First-principles data

[r²SCAN] amorphous In-Ga oxide (In:Ga = 3:1), In atom (with a share of the trapped electrons; neighbours O at 2.03, 2.17 and 2.18 Å; nearest metal In at 3.10 Å; 1.5 Å from the defect) at an O vacancy (charge 0; the missing O was bonded to 4 In; nearest metals In at 1.5 Å, In at 2.2 Å, In at 2.2 Å, In at 2.5 Å and In at 3.7 Å) (remark: a learned potential made the glass): gain of s electrons in the atom's sphere (relative to the same atom without the defect) = 0.13
[r²SCAN] amorphous Ga-Zn oxide (Ga:Zn = 5:1), Ga atom (with a share of the trapped electrons; neighbours O at 1.85, 1.89 and 2.01 Å; nearest metal Ga at 2.41 Å; 2.44 Å from the defect) at interstitial H (charge -1; as a hydroxyl; nearest metals Ga at 2.4 Å, Ga at 2.5 Å, Ga at 2.6 Å, Ga at 3.1 Å and Ga at 3.2 Å) (remark: a learned potential made the glass; metals trap two of the electrons; includes a lasting rearrangement of the glass): gain of s electrons in the atom's sphere (relative to the same atom without the defect) = 0.15
[r²SCAN] a-In-Zn-O (cation ratio In:Zn = 2:1), In atom (with a share of the trapped electrons; neighbours O at 2.07, 2.16, 2.26, 2.37 and 2.39 Å; nearest metal In at 2.94 Å; 6.71 Å from the defect) at an O vacancy holding one H (charge -1; as H on metal; the missing O was bonded to 3 In and 1 Zn; nearest metals In at 1.8 Å, In at 2.3 Å, Zn at 2.7 Å, In at 3.7 Å and In at 3.8 Å) (remark: a learned potential made the glass; it may ionize in a larger cell; metals trap two of the electrons, and in HSE06 such forms are almost never as stable as charge +1): gain of s electrons in the atom's sphere (relative to the same atom without the defect) = 0.05
[r²SCAN] a-In-Ga-O (cation ratio In:Ga = 2:1), Ga atom (with a share of the trapped electrons; neighbours O at 1.88, 1.90 and 1.94 Å; nearest metal Ga at 2.55 Å; 1.68 Å from the defect) at an O vacancy (charge 0; the missing O was bonded to 2 In and 2 Ga; nearest metals Ga at 1.6 Å, Ga at 1.7 Å, In at 2.6 Å, In at 2.8 Å and Ga at 3.4 Å) (remark: a learned potential made the glass; includes a lasting rearrangement of the glass): gain of s electrons in the atom's sphere (relative to the same atom without the defect) = 0.09
[r²SCAN] amorphous Ga-Zn oxide (Ga:Zn = 1:2), Ga atom (with a share of the trapped electrons; neighbours O at 1.98, 1.98 and 2.12 Å; nearest metal Ga at 3.11 Å; 2.49 Å from the defect) at interstitial H (charge -1; as a hydroxyl; nearest metals Zn at 2.5 Å, Ga at 2.5 Å, Zn at 2.6 Å, Ga at 2.7 Å and Zn at 2.8 Å) (remark: a learned potential made the glass; it may ionize in a larger cell; metals trap two of the electrons, and in HSE06 such forms are almost never as stable as charge +1): gain of s electrons in the atom's sphere (relative to the same atom without the defect) = 0.26
[r²SCAN] a-Ga-Zn-O (cation ratio Ga:Zn = 2:1), Ga atom (with a share of the trapped electrons; neighbours O at 1.85, 1.86 and 1.86 Å; nearest metal Ga at 2.41 Å; 3.45 Å from the defect) at interstitial H (charge -1; as a hydroxyl; nearest metals Ga at 2.3 Å, Zn at 2.5 Å, Ga at 2.7 Å, Zn at 2.8 Å and Ga at 2.9 Å) (remark: a learned potential made the glass; metals trap two of the electrons): gain of s electrons in the atom's sphere (relative to the same atom without the defect) = 0.07
[r²SCAN] amorphous In-Ga oxide (In:Ga = 1:1), In atom (with a share of the trapped electrons; neighbours O at 2.10, 2.18, 2.29, 2.35 and 2.39 Å; nearest metal In at 2.79 Å; 2.73 Å from the defect) at interstitial H (charge -1; as a hydroxyl; nearest metals Ga at 2.3 Å, Ga at 2.6 Å, In at 2.6 Å, Ga at 2.7 Å and In at 2.7 Å) (remark: a learned potential made the glass; metals trap two of the electrons, and in HSE06 such forms are almost never as stable as charge +1; includes a lasting rearrangement of the glass): gain of s electrons in the atom's sphere (relative to the same atom without the defect) = 0.07
[r²SCAN] amorphous In-Ga-Zn oxide (In:Ga:Zn = 3:2:1), In atom (with a share of the trapped electrons; neighbours O at 2.13, 2.19 and 2.25 Å; nearest metal In at 2.90 Å; 4.35 Å from the defect) at interstitial H (charge -1; as a hydroxyl; nearest metals In at 2.6 Å, Zn at 2.6 Å, In at 2.7 Å, Ga at 2.8 Å and Ga at 3.0 Å) (remark: a learned potential made the glass; it may ionize in a larger cell; metals trap two of the electrons, and in HSE06 such forms are almost never as stable as charge +1): gain of s electrons in the atom's sphere (relative to the same atom without the defect) = 0.22
[r²SCAN] a-Ga-Zn-O (cation ratio Ga:Zn = 1:1), Ga atom (with a share of the trapped electrons; neighbours O at 1.82, 1.87 and 1.99 Å; nearest metal Zn at 2.62 Å; 1.5 Å from the defect) at an O vacancy with one H 2.2 Å away (charge -1; as H on metal; the missing O was bonded to 1 Ga and 3 Zn; the metals nearest to the vacant site are Ga at 1.5 Å, Zn at 1.7 Å, Zn at 1.8 Å, Zn at 2.0 Å and Ga at 3.3 Å) (remark: a learned potential made the glass; metals trap two of the electrons): gain of s electrons in the atom's sphere (relative to the same atom without the defect) = 0.09
[r²SCAN] a-In–Ga–Zn–O with cation ratio In:Ga:Zn = 3:1:1, In atom (with a share of the trapped electrons; neighbours O at 2.07, 2.24, 2.25 and 2.36 Å; nearest metal Zn at 2.56 Å; 3.49 Å from the defect) at interstitial H (charge -1; as a hydroxyl; nearest metals Zn at 2.6 Å, In at 2.9 Å, In at 2.9 Å, Ga at 3.0 Å and In at 3.1 Å) (remark: a learned potential made the glass; it may ionize in a larger cell; metals trap two of the electrons, and in HSE06 such forms are almost never as stable as charge +1): gain of s electrons in the atom's sphere (relative to the same atom without the defect) = 0.15
[r²SCAN] amorphous InGaZnO4 (cooled at 270 K/ps), In atom (with a share of the trapped electrons; neighbours O at 2.14, 2.20, 2.23 and 2.23 Å; nearest metal Zn at 2.58 Å; 1.97 Å from the defect) at an O vacancy with one H 3.0 Å away (charge -1; as H on metal; the missing O was bonded to 1 In, 1 Ga and 1 Zn; the metals nearest to the vacant site are Zn at 1.6 Å, In at 2.0 Å, Ga at 2.5 Å, Zn at 3.1 Å and Zn at 3.5 Å) (remark: a learned potential made the glass; it may ionize in a larger cell; metals trap two of the electrons, and in HSE06 such forms are almost never as stable as charge +1; includes a lasting rearrangement of the glass): gain of s electrons in the atom's sphere (relative to the same atom without the defect) = 0.10